Computed values

Compound; System; Theory; Remark; Result
gaseous LuCl; name: lutetium monochloride; PBE0-D3(BJ)//ωB97X-D3(BJ); "not checked against measurements; includes a large, rough spin-orbit shift"; EA (vertical) 0.42 eV
gaseous [CuI]2; name: copper monoiodide dimer; CCSD(T)//ωB97X-D3(BJ); "not checked against measurements; probably a little low, as the bonds to iodine come out too short"; "EA (vertical) 0.67 eV; anion VDE (rearranged anion structure) 2.28 eV"
gaseous CBr2; name: dibromomethylene; r2SCAN-D4//ωB97X-D3(BJ); not checked against measurements; "EA (vertical) 1.67 eV; adiabatic electron affinity 2.09 eV; vertical detachment energy of the anion 2.30 eV"
gaseous V(SH); name: (sulfanyl)vanadium; ωB97M-V//ωB97X-D3(BJ); "not checked against measurements; not a one-electron transition, so may not be a spectrum's first strong band"; "EA (vertical) 0.96 eV; vertical detachment energy of the anion 1.08 eV"
gaseous SnBr2I; name: dibromoiodotin; r2SCAN-D4//ωB97X-D3(BJ); "not checked against measurements; probably a little low, as the bonds to iodine come out too short"; "EA (vertical) 3.11 eV; vertical detachment energy of the anion 4.06 eV"
gaseous Mo(acac)2; name: bis(acetylacetonato)molybdenum; ωB97M-V//ωB97X-D3(BJ); "not checked against measurements; spin-contaminated"; EA (vertical) 0.10 eV
gaseous RuCl4; name: ruthenium tetrachloride; B2GP-PLYP-D3(BJ)//ωB97X-D3(BJ); "not checked against measurements; a ground state's spin is unsure; spin-contaminated"; EA (vertical) 2.71 eV
gaseous Co(NH2)2; name: diamidocobalt; CCSD(T)//ωB97X-D3(BJ); "not checked against measurements; spin-contaminated; not a one-electron transition, so may not be a spectrum's first strong band"; EA (vertical) 0.92 eV